Computed values

PBE0-D3(BJ) on r2SCAN+rVV10 geometries predicts that the reaction Si-O + H2 → Si-H + H-O of one molecule with one Si-O bond in non-crystalline Zn2SiO4 (one reaction site chosen for a low transition state: 1.6 Å bond, attacked Si 4-fold coordinated by O, leaving O linked to 1 Si and 1 Zn at 109° from the bond) (remark: barely checked against measurements; a learned potential made the glass; probably about 0.2 eV too low, to judge by coupled cluster on molecules; the search is unsure in glasses with a metal; reducing the cations instead may be far more favourable; the highest of 2 saddles; includes the molecule's move from another atom, where it may react more easily; a higher saddle may lie on the way) has an activation energy E_a from the lowest-energy pre-reaction state at the bond of 1.23 eV.